Calculations on Cd substituting for In in LiSrIn3P4 in P-43m (16.7% Cd) with PBEsol yield a highest spin moment of any atom of 0.083 Bohr magnetons.